Computed values

r2SCAN predicts that an O atom (neighbours Ga at 1.92 Å (which has 4 O), Zn at 2.00 Å (4 O), Zn at 2.01 Å (4 O), Zn at 2.15 Å (4 O); 3.04 Å from the defect) at an O vacancy (charge 0; the missing O was bonded to 2 Ga and 1 Zn; nearest metals Ga at 1.7 Å, Zn at 1.9 Å, Ga at 2.9 Å, Ga at 3.0 Å and Ga at 3.6 Å) in gallium zinc oxide (amorphous, 1 Ga per 1 Zn) (remark: such values missed their lab check; a learned potential made the glass; includes a lasting rearrangement of the glass) has a quadrupole coupling C_Q of ¹⁷O of 3.05 MHz and a field-gradient asymmetry η of 0.78. PBEsol on HSE06 geometries predicts that the Ga$_{\mathrm{In}}$–Mo$_{\mathrm{In}}$ pair in bixbyite In$_2$O$_3$ (charge +2, spin 1/2, on the In site with 6 O at a mean 2.19 Å and the In site with 6 O at a mean 2.19 Å, about C1 symmetry, nucleus: Mo with 6 O at 1.82 to 2.21 Å, part of the defect and with the most spin) (remark: not checked against measurements) has a quadrupole coupling eQVzz/h of ⁹⁵Mo of -2.70 MHz. rev-vdW-DF2//r2SCAN+rVV10 gives the etch step H2O2(g) → H2O (near the surface, with no covalent bond to it) + O (on a further C and a further H), with the surface's C-H parted (the first reaction of H2O2 near the C-C back bond of (*C)2(*CH)CH) on diamond(100)-(2×1) with H on both atoms of every dimer, one each (1.01 nm^2 surface supercell) (remark: r2SCAN+rVV10 missed its lab check on barriers; another bond may react more easily; its electronic state is in doubt) an activation barrier (from the adsorbed state) of 1.32 eV, a transition-state energy (relative to the separated reactants) of 1.15 eV, a reverse barrier of 4.12 eV and an overall barrier (largest rise from any state to a later one) of 1.32 eV. HISS gives O-site vacancy in 1:1 Sn:Zn amorphous oxide (cation atomic ratio) (remark: a learned potential made the glass; not checked against measurements) a standard deviation over sites of the lowest single-hop barrier (charge +2, the vacancy moves) of 0.31 eV. transition-state theory on rev-vdW-DF2 gives a lone Ga adatom on Ti-terminated TiN(111) with nothing else adsorbed (remark: the same calculation in r2SCAN+rVV10 missed its lab check on barriers; the program warned about an electronic state) a rate per path of hopping in the easiest direction (25 °C) of 8.8e+08 s⁻¹, a rate per path of hopping in the easiest direction (100 °C) of 4.6e+09 s⁻¹, a rate per path of hopping in the easiest direction (250 °C) of 3e+10 s⁻¹ and a rate per path of hopping in the easiest direction (400 °C) of 8.3e+10 s⁻¹. RPBE predicts that As diffusion along the Σ5 (210)[001] symmetric tilt grain boundary in fcc Rh (remark: the same calculation in r2SCAN missed its lab check) has a migration barrier of the pair of substitutional As and a vacancy on Rh sites (along [001]) of 0.81 eV, a migration barrier of the pair of substitutional As and a vacancy on Rh sites (along [1-20]) of 1.51 eV, a migration barrier of the As interstitial or interstitialcy (along [001]) of 0.94 eV and a migration barrier of the As interstitial or interstitialcy (along [1-20]) of 1.48 eV. r2SCAN+rVV10 predicts that the band of the O-C stretch of CH2 bonded to C and O (mixed with the C-C stretch of CH3 bonded to C; one mode per cell) at the reacting site after the step O-H* + SiMe3(OEt) → O-SiMe2(OEt)* + CH4 on amorphous SiO$_2$ surface with 4.1 OH groups per nm² (supercell cross-section 1.5 nm²) (remark: such values missed their lab check in r2SCAN+rVV10; one small patch, and a learned potential made the glass; the product may have lower forms) has a harmonic wavenumber of 1043 cm-1. LAK on r2SCAN geometries predicts that an O atom (bonded to 2 In and 1 Ga; to 3 In and 1 Ga without the defect; 3.59 Å from the defect) at an O vacancy holding two H (charge +2; as one H on metal and a hydroxyl; the missing O was bonded to 1 Ga and 3 Zn; nearest metals Zn at 1.9 Å, Zn at 2.0 Å, Zn at 2.3 Å, Ga at 3.1 Å and Zn at 3.4 Å) in a-InGaZnO (In:Ga:Zn = 2:1:3) (remark: such values missed their lab check; a learned potential made the glass; the sign means little, as η is near 1) has a quadrupole coupling C_Q of ¹⁷O of 4.33 MHz. PBEsol gives ZrSi$_2$ in #63 (C49 phase (c < a < b setting), (100)[001] shear, remaining stress components relaxed to zero) (remark: past the first instability in r2SCAN) a true shear stress (at 14% shear strain) of 15.8 GPa, a true shear stress (at 17.5% shear strain) of 17.9 GPa, a true shear stress (at 21% shear strain) of 19.1 GPa, a true shear stress (at 24.5% shear strain) of 19.5 GPa and a true shear stress (at 28% shear strain) of 19.0 GPa. ωB97X-D3(BJ) gives gaseous AsH(NEtMe)2⁺ (doublet, cation of: bis(ethylmethylamino)arsine) a Hirshfeld charge on the As atom of 0.39 e, a Hirshfeld charge on the lone H on the central As of 0.02 e, a least positive Hirshfeld charge on one ethylmethylamido ligand of 0.12 e, a most positive Hirshfeld charge on one ethylmethylamido ligand of 0.48 e, a Hirshfeld spin population on the As atom of 0.10 and a Hirshfeld spin population on the lone H on the central As of 0.03. rev-vdW-DF2 gives Al(N(CH$_3$)$_2$)3Cl on Al/Ru-terminated RuAl(110) a Al-Cl bond length within the adsorbate of 2.19 Å. rev-vdW-DF2 predicts that the reaction Hf(N(CH3)2)(NH3)(Cp)* → Hf(NH3)(Cp)* + N(CH3)2* on Hf/N-terminated HfN(100) has a Hf-N distance in the transition state (breaking bond) of 3.35 Å, a magnitude of the transition state's imaginary frequency (rigid slab) of 161 cm-1, a net Bader charge on the adsorbate in the transition state of -0.29 e and a zero-point correction to the forward barrier of -0.01 eV. DD-RSH-CAM gives the Mn$_{\mathrm{Ga}}$ defect in GaP a distance from the Mn atom to its nearest neighbour, P (charge 0) of 2.42 Å, a displacement of the Mn atom from the lattice site (charge 0) of 0.04 Å, a distance from the Mn atom to its nearest neighbour, P (charge -1) of 2.43 Å and a displacement of the Mn atom from the lattice site (charge -1) of 0.04 Å. r2SCAN + transition-state theory gives interstitial H in amorphous In-Ga-Zn oxide (In:Ga:Zn = 1:2:1) (171-atom sample no. 8) (remark: a learned potential made the glass; the activation energy is too high, to judge by measurements) a log10 of the defect's diffusivity in cm²/s (at 100 °C, Fermi level at the conduction band minimum, with trapping at charge -1) of -20.0, a log10 of the defect's diffusivity in cm²/s (at 200 °C, Fermi level at the conduction band minimum, with trapping at charge -1) of -16.0, a log10 of the defect's diffusivity in cm²/s (at 300 °C, Fermi level at the conduction band minimum, with trapping at charge -1) of -13.4 and a log10 of the defect's diffusivity in cm²/s (at 400 °C, Fermi level at the conduction band minimum, with trapping at charge -1) of -11.7. PBEsol at r2SCAN's lattice gives the Si$_{\mathrm{Y}}$–H$_{\mathrm{i}}$ pair in C-type Y$_2$O$_3$ (defect charge 0, C3 point symmetry) (remark: the structure may be metastable in r2SCAN) a bond length Si-H (at the defect) of 1.471 Å. PBEsol on r2SCAN geometries gives vacancy-mediated Si diffusion in RhAl in #221 (replacing aluminum, with an aluminum-site vacancy as its partner) (remark: not checked against measurements) a solute-vacancy binding energy (positive if they attract) of 0.30 eV.